Relaxed structures from a DFT study of In on B's site at the As core of the 30° Shockley partial in BAs (F-43m)

They can include metastable forms and reference structures, such as a clean host or a free molecule. Learned potentials proposed many of the starting structures, and made any amorphous part.

The defect in the dipole's cell (As288B287In), relaxed in r2SCAN:
576
Lattice="18.0959 -16.6167 0.8433 17.1672 16.6167 -0.6945 0 0 13.5337" pbc="T T T"
As 10.554 7.957 -0.267
B 12.531 8.64 -0.167
B 24.258 8.634 -0.212
B 14.618 3.103 -0.068
As 14.537 5.177 -0.112
As 20.401 5.178 -0.091
B 16.49 5.867 -0.09
B 22.338 5.875 -0.137
As 16.468 7.937 -0.104
As 22.319 7.935 -0.147
B 18.421 8.622 -0.1
As 12.546 10.724 -0.147
As 18.423 10.691 -0.078
B 14.524 11.4 -0.085
B 20.372 11.374 -0.098
As 18.518 2.413 -0.017
B 20.449 3.111 -0.044
As 20.391 13.44 -0.046
As 14.57 13.475 -0.018
B 16.544 14.167 0.006
As 10.926 -0.442 0.14
As 16.671 -0.354 0.092
B 12.81 0.324 0.081
B 18.598 0.342 0.07
B 10.957 -2.509 0.244
B 22.655 -2.401 0.223
B 9.052 -5.307 0.402
As 9.056 -3.287 0.397
As 26.687 -3.009 0.42
As 7.09 -5.941 0.498
B 26.681 -5.119 0.467
B 5.161 -2.5 0.595
As 5.189 -0.414 0.711
B 28.707 -2.369 0.774
B 3.318 0.344 0.809
As 34.767 -0.356 0.967
B 32.852 0.353 1.016
As 3.472 2.438 0.956
B 5.438 3.121 1.005
As 5.576 5.204 1.143
As 28.852 -0.292 1.155
As 9.799 2.275 1.275
B 29.111 3.185 1.294
As 29.137 5.233 1.322
B 7.558 5.935 1.281
B 25.252 5.912 1.443
B 9.568 8.681 1.385
As 27.179 2.523 1.487
B 11.675 3.093 1.537
As 11.569 5.178 1.496
As 23.323 5.194 1.541
As 13.523 7.952 1.542
As 25.24 7.958 1.45
As 21.438 2.423 1.648
B 23.362 3.129 1.584
As 17.474 5.174 1.612
B 13.535 5.87 1.56
B 19.42 5.865 1.601
As 19.397 7.931 1.588
B 15.487 8.632 1.583
B 21.344 8.619 1.557
As 15.496 10.708 1.608
As 21.34 10.68 1.575
B 17.458 11.392 1.625
As 8.077 -0.552 1.731
B 21.534 0.352 1.73
As 15.59 2.41 1.664
B 17.53 3.104 1.663
As 17.496 13.466 1.686
B 19.454 14.157 1.676
B 17.736 -13.473 1.838
As 13.757 -0.367 1.808
As 19.604 -0.348 1.763
As 25.397 -0.291 1.753
B 9.93 0.263 1.779
B 15.686 0.339 1.774
As 15.782 -14.173 1.851
As 17.79 -11.402 1.902
B 19.751 -10.71 1.917
As 19.775 -8.635 1.946
B 15.865 -7.946 1.945
As 15.852 -5.879 1.934
B 17.798 -5.185 1.922
As 17.755 -3.114 1.875
B 13.844 -2.438 1.889
B 19.699 -2.419 1.871
B 13.912 -10.7 1.957
As 13.92 -8.639 1.976
B 21.738 -7.943 1.987
As 21.735 -5.865 1.971
B 11.95 -5.22 1.993
B 23.696 -5.161 2.033
As 11.921 -3.156 1.951
As 23.665 -3.084 1.965
B 25.619 -2.352 2.021
As 25.675 -8.605 2.109
B 10.023 -7.982 2.078
As 10.017 -5.934 2.086
B 8.066 -2.563 2.077
As 27.679 -5.839 2.205
B 6.118 -5.258 2.212
As 6.125 -3.206 2.247
B 27.166 0.572 2.174
B 29.668 -5.183 2.376
As 29.706 -3.106 2.45
B 6.249 0.246 2.374
B 31.71 -2.437 2.526
As 2.374 -0.363 2.498
B 0.457 0.349 2.547
As 31.901 -0.353 2.694
As 6.204 2.281 2.679
B 30.025 0.351 2.775
As 30.076 2.454 2.926
As 8.576 5.44 3.039
B 28.167 5.921 3.035
B 26.207 3.287 3.139
As 26.207 5.29 3.132
B 10.59 5.929 3.15
As 10.586 8.004 3.12
In 8.511 2.977 3.215
B 22.345 5.873 3.245
As 22.322 7.935 3.236
B 24.267 8.625 3.171
B 12.55 8.671 3.22
As 12.555 10.745 3.241
As 12.637 2.395 3.317
As 24.326 2.46 3.279
B 14.586 3.101 3.333
B 20.456 3.109 3.338
As 14.529 5.176 3.273
As 20.406 5.177 3.291
B 16.485 5.865 3.294
As 16.466 7.937 3.28
B 18.421 8.624 3.284
As 18.427 10.694 3.306
B 14.528 11.412 3.304
B 20.38 11.379 3.286
As 20.41 13.449 3.34
B 18.619 0.343 3.448
B 24.361 0.371 3.392
As 18.523 2.414 3.365
As 14.567 13.483 3.374
B 16.539 14.171 3.397
As 18.684 -14.176 3.52
B 20.655 -13.478 3.54
As 16.687 -0.353 3.471
As 22.477 -0.333 3.46
B 12.753 0.325 3.489
B 14.842 -13.464 3.572
As 14.877 -11.397 3.627
As 20.721 -11.403 3.61
B 16.826 -10.707 3.606
As 16.841 -8.636 3.631
B 18.794 -7.945 3.634
As 18.784 -5.874 3.623
B 14.872 -5.193 3.627
B 20.737 -5.181 3.644
As 14.832 -3.125 3.583
As 20.695 -3.11 3.589
B 10.932 -2.468 3.645
B 16.766 -2.424 3.555
B 22.64 -2.401 3.611
As 10.822 -0.404 3.565
B 22.696 -10.715 3.669
As 11.005 -8.652 3.745
As 22.726 -8.63 3.695
B 12.945 -7.955 3.68
As 12.934 -5.896 3.672
B 24.698 -7.932 3.794
As 24.708 -5.839 3.761
B 9.028 -5.239 3.79
As 9.015 -3.17 3.788
As 26.702 -3.024 3.799
As 7.09 -5.936 3.882
B 26.688 -5.128 3.851
B 5.197 -2.5 3.994
B 27.228 0.567 3.997
B 28.736 -2.387 4.136
As 5.319 -0.422 4.104
B 3.397 0.337 4.186
As 34.744 -0.354 4.38
As 28.985 -0.316 4.415
B 32.823 0.353 4.43
As 3.493 2.429 4.407
B 5.467 3.096 4.456
As 5.588 5.194 4.521
B 29.131 3.194 4.644
As 27.212 2.515 4.716
As 29.143 5.238 4.695
B 7.561 5.937 4.724
B 9.567 8.68 4.78
As 11.567 5.171 4.89
As 23.32 5.196 4.933
B 13.534 5.866 4.946
B 25.25 5.915 4.855
As 13.523 7.949 4.926
As 25.24 7.96 4.853
B 21.343 8.617 4.94
As 25.525 -0.276 5.013
As 15.593 2.411 5.05
As 21.434 2.423 5.04
B 11.694 3.077 5.018
B 17.532 3.105 5.044
B 23.356 3.131 4.975
As 17.475 5.175 4.994
B 19.421 5.864 4.982
As 19.397 7.931 4.971
B 15.488 8.63 4.968
As 15.498 10.705 4.991
As 21.339 10.677 4.961
B 17.461 11.391 5.008
B 15.697 0.339 5.146
B 21.515 0.352 5.139
As 17.5 13.464 5.067
B 19.459 14.157 5.057
As 15.775 -14.173 5.244
B 17.733 -13.473 5.233
As 13.776 -0.367 5.176
As 19.593 -0.348 5.166
As 9.825 2.237 5.171
As 17.789 -11.401 5.29
B 13.916 -10.697 5.336
B 19.751 -10.709 5.305
As 19.776 -8.633 5.331
B 15.866 -7.945 5.328
As 15.852 -5.879 5.319
B 17.797 -5.185 5.307
As 11.924 -3.155 5.331
As 17.753 -3.115 5.26
As 23.678 -3.072 5.344
B 13.848 -2.439 5.268
B 19.695 -2.419 5.258
B 9.871 0.213 5.334
As 13.921 -8.638 5.359
B 21.74 -7.941 5.373
As 10.019 -5.936 5.449
As 21.739 -5.861 5.356
B 11.951 -5.219 5.369
B 23.703 -5.154 5.418
B 25.645 -2.339 5.385
B 10.024 -7.983 5.45
As 25.674 -8.604 5.551
As 27.675 -5.838 5.598
B 6.115 -5.267 5.603
B 8.049 -2.571 5.552
As 6.119 -3.221 5.653
B 29.661 -5.178 5.768
As 29.693 -3.095 5.847
B 6.243 0.326 5.839
B 31.691 -2.43 5.918
As 8.049 -0.572 5.93
As 2.402 -0.366 5.864
B 0.487 0.35 5.916
As 31.802 -0.339 6.11
As 6.534 2.388 6.144
B 29.853 0.385 6.198
As 30.026 2.466 6.316
As 8.586 5.145 6.442
B 28.173 5.909 6.416
B 26.268 3.117 6.51
As 26.242 5.199 6.508
B 10.561 5.86 6.542
As 10.556 7.959 6.503
B 8.606 3.021 6.569
B 22.339 5.875 6.63
As 22.319 7.935 6.62
B 12.532 8.641 6.601
B 24.259 8.633 6.556
As 12.547 10.724 6.621
B 24.512 0.383 6.74
As 12.697 2.401 6.729
As 24.349 2.442 6.653
B 14.624 3.106 6.737
B 20.449 3.111 6.722
As 14.539 5.179 6.661
As 20.401 5.178 6.675
B 16.492 5.868 6.679
As 16.469 7.94 6.665
B 18.424 8.625 6.668
As 18.426 10.695 6.69
B 14.524 11.4 6.683
B 20.379 11.38 6.671
As 14.569 13.475 6.75
As 20.402 13.451 6.725
As 22.559 -0.333 6.821
B 18.599 0.342 6.837
As 18.518 2.413 6.751
B 16.543 14.166 6.774
As 18.683 -14.176 6.912
B 20.642 -13.477 6.941
B 16.762 -2.425 6.94
As 16.671 -0.354 6.86
B 12.824 0.321 6.865
B 14.818 -13.471 6.96
As 14.868 -11.401 7.012
As 20.725 -11.402 6.996
B 16.821 -10.709 6.992
As 16.839 -8.637 7.015
B 18.794 -7.945 7.018
As 18.786 -5.872 7.006
B 14.867 -5.194 7.011
B 20.741 -5.179 7.027
As 14.828 -3.125 6.968
As 20.702 -3.105 6.97
B 10.96 -2.507 7.048
B 22.654 -2.401 6.991
As 10.945 -0.443 6.97
B 22.707 -10.724 7.053
As 10.998 -8.653 7.127
As 22.729 -8.632 7.081
B 12.942 -7.958 7.063
As 12.929 -5.897 7.056
B 24.692 -7.911 7.196
As 24.702 -5.827 7.156
B 9.054 -5.31 7.171
B 26.681 -5.119 7.241
As 9.059 -3.292 7.171
As 26.687 -3.009 7.19
As 7.092 -5.943 7.266
B 5.177 -2.479 7.373
B 28.707 -2.369 7.542
As 5.228 -0.375 7.501
B 3.341 0.349 7.588
As 34.766 -0.357 7.737
B 32.851 0.353 7.785
As 3.537 2.434 7.766
B 5.55 3.111 7.833
As 28.85 -0.292 7.922
As 5.595 5.191 7.913
B 29.109 3.185 8.06
As 29.136 5.233 8.088
B 7.582 5.859 8.082
B 25.253 5.91 8.21
As 25.241 7.956 8.217
B 9.566 8.668 8.158
As 9.656 2.364 8.322
As 27.177 2.524 8.253
B 11.626 3.091 8.349
B 23.363 3.128 8.35
As 11.572 5.172 8.269
As 23.323 5.193 8.308
B 13.537 5.868 8.33
As 13.52 7.947 8.31
B 21.345 8.619 8.324
As 21.342 10.68 8.342
As 15.605 2.411 8.445
As 21.44 2.423 8.413
B 17.54 3.105 8.436
As 17.478 5.175 8.381
B 19.422 5.866 8.368
As 19.399 7.932 8.355
B 15.485 8.631 8.351
As 15.495 10.706 8.376
B 17.458 11.392 8.392
B 19.454 14.159 8.442
As 8.097 -0.572 8.52
As 19.605 -0.348 8.529
As 25.396 -0.29 8.52
B 15.695 0.338 8.547
B 21.535 0.353 8.496
As 17.496 13.466 8.453
As 15.778 -14.173 8.623
B 17.729 -13.473 8.614
As 17.757 -3.115 8.641
B 19.699 -2.419 8.637
As 13.768 -0.369 8.585
B 9.912 0.299 8.595
As 17.79 -11.401 8.672
B 13.911 -10.701 8.722
B 19.753 -10.708 8.688
As 13.92 -8.641 8.741
As 19.774 -8.634 8.715
B 15.864 -7.946 8.711
As 15.853 -5.88 8.7
As 21.735 -5.865 8.74
B 17.798 -5.185 8.688
As 11.928 -3.169 8.732
As 23.663 -3.081 8.736
B 13.849 -2.442 8.661
B 10.024 -7.985 8.846
B 21.738 -7.945 8.757
B 11.954 -5.228 8.765
B 23.694 -5.155 8.808
B 25.618 -2.351 8.79
As 25.692 -8.651 8.905
As 10.019 -5.938 8.855
B 8.071 -2.578 8.851
B 27.165 0.573 8.941
As 27.677 -5.848 8.975
B 6.119 -5.259 8.98
As 6.13 -3.207 9.017
B 29.664 -5.19 9.144
As 29.704 -3.11 9.217
B 6.343 0.314 9.171
B 31.707 -2.439 9.293
As 2.379 -0.363 9.263
B 0.46 0.349 9.313
As 31.897 -0.355 9.46
B 30.022 0.351 9.541
As 6.552 2.385 9.525
As 30.071 2.454 9.693
As 8.578 5.142 9.826
B 28.167 5.92 9.802
B 8.579 3.029 9.882
B 26.207 3.287 9.906
As 26.207 5.289 9.899
B 10.556 5.856 9.922
As 10.553 7.955 9.886
B 24.268 8.623 9.938
As 24.326 2.46 10.046
As 14.532 5.176 10.042
B 22.346 5.873 10.012
As 16.467 7.938 10.047
As 22.323 7.934 10.003
B 12.529 8.64 9.986
As 12.542 10.725 10.007
As 12.635 2.399 10.085
As 18.535 2.414 10.133
B 14.59 3.102 10.103
B 20.463 3.109 10.105
As 20.408 5.177 10.058
B 16.488 5.865 10.062
B 18.423 8.625 10.05
As 18.428 10.696 10.072
B 14.519 11.4 10.07
B 20.382 11.382 10.052
As 14.561 13.475 10.139
As 20.414 13.454 10.103
As 16.695 -0.355 10.24
As 22.476 -0.33 10.228
B 18.624 0.342 10.216
B 24.361 0.372 10.159
B 16.534 14.166 10.161
As 18.691 -14.177 10.286
B 14.834 -13.464 10.338
B 20.669 -13.478 10.307
B 16.771 -2.426 10.322
As 10.817 -0.406 10.335
B 12.75 0.327 10.258
As 14.874 -11.397 10.393
As 20.728 -11.403 10.377
B 16.823 -10.704 10.373
B 22.707 -10.722 10.438
As 16.839 -8.635 10.398
B 12.948 -7.961 10.447
B 18.791 -7.943 10.401
As 12.939 -5.907 10.439
As 18.782 -5.872 10.39
B 14.874 -5.196 10.394
B 20.736 -5.18 10.411
As 14.838 -3.129 10.351
As 20.695 -3.109 10.355
B 10.933 -2.474 10.416
B 22.639 -2.396 10.379
As 11.005 -8.655 10.512
As 22.73 -8.636 10.463
As 24.709 -5.846 10.528
B 24.704 -7.945 10.562
As 7.091 -5.939 10.648
B 9.03 -5.245 10.559
B 26.687 -5.131 10.618
As 9.018 -3.179 10.56
As 26.701 -3.026 10.566
B 5.203 -2.484 10.752
B 27.227 0.567 10.764
B 28.734 -2.389 10.903
As 5.333 -0.396 10.857
B 3.404 0.339 10.942
As 34.739 -0.357 11.141
As 3.543 2.427 11.138
As 28.983 -0.317 11.182
B 32.82 0.351 11.194
B 5.548 3.103 11.208
As 5.595 5.189 11.296
B 29.129 3.193 11.412
As 27.211 2.515 11.484
As 29.143 5.237 11.463
B 7.579 5.861 11.467
B 9.564 8.668 11.542
As 9.62 2.355 11.632
As 11.563 5.166 11.65
B 25.251 5.914 11.623
As 25.24 7.959 11.621
B 11.606 3.083 11.722
B 23.357 3.131 11.743
As 23.321 5.196 11.701
B 13.532 5.863 11.712
B 19.422 5.865 11.749
As 13.518 7.943 11.692
As 19.398 7.93 11.737
B 15.485 8.627 11.734
B 21.343 8.616 11.706
As 21.338 10.676 11.726
As 25.524 -0.276 11.779
As 15.607 2.411 11.806
As 21.436 2.424 11.808
B 17.541 3.104 11.806
As 17.478 5.175 11.761
As 15.496 10.702 11.757
B 17.459 11.389 11.773
As 17.498 13.462 11.831
B 19.455 14.155 11.818
As 13.777 -0.368 11.939
As 19.595 -0.348 11.934
B 15.7 0.338 11.91
B 21.516 0.353 11.907
As 15.77 -14.173 12.005
B 17.723 -13.472 11.988
As 17.755 -3.115 12.028
B 13.85 -2.441 12.032
B 19.696 -2.419 12.026
B 9.8 0.29 12.018
As 17.787 -11.4 12.052
B 13.915 -10.697 12.104
B 19.75 -10.705 12.066
As 13.922 -8.64 12.127
As 19.773 -8.631 12.094
B 15.865 -7.945 12.096
B 21.739 -7.94 12.136
As 15.853 -5.879 12.087
As 21.738 -5.86 12.12
B 11.955 -5.229 12.131
B 17.797 -5.185 12.074
As 11.93 -3.17 12.088
As 23.677 -3.07 12.107
B 10.024 -7.985 12.218
As 10.02 -5.939 12.217
B 23.702 -5.15 12.177
B 25.644 -2.338 12.151
As 25.691 -8.651 12.287
B 8.043 -2.569 12.316
As 27.673 -5.846 12.361
B 6.114 -5.268 12.365
As 6.115 -3.221 12.411
B 29.657 -5.184 12.533
As 29.692 -3.099 12.613
As 2.395 -0.367 12.618
B 6.22 0.322 12.609
B 31.689 -2.432 12.684
As 8.03 -0.562 12.678
B 0.482 0.349 12.672
As 31.802 -0.341 12.875
As 6.509 2.388 12.915
B 29.853 0.385 12.964
As 30.026 2.466 13.083
B 8.568 3.032 13.202
As 8.573 5.149 13.21
B 28.173 5.909 13.184
B 26.269 3.117 13.278
As 26.242 5.199 13.276
B 10.555 5.858 13.302
As 12.686 2.403 13.44
As 24.349 2.442 13.422
B 24.513 0.383 13.507
As 22.56 -0.333 13.588
As 18.68 -14.175 13.651
B 14.818 -13.471 13.725
B 20.634 -13.474 13.662
As 14.828 -3.125 13.734
As 20.702 -3.105 13.737
B 16.762 -2.425 13.706
As 14.868 -11.401 13.778
As 20.721 -11.4 13.752
B 16.821 -10.709 13.757
B 22.701 -10.716 13.815
As 16.839 -8.637 13.782
As 22.726 -8.629 13.84
B 12.942 -7.958 13.831
B 18.794 -7.945 13.784
As 12.929 -5.897 13.823
As 18.786 -5.872 13.773
B 14.867 -5.194 13.778
B 20.741 -5.178 13.793
As 10.999 -8.653 13.895
B 24.693 -7.914 13.928
As 24.702 -5.829 13.902
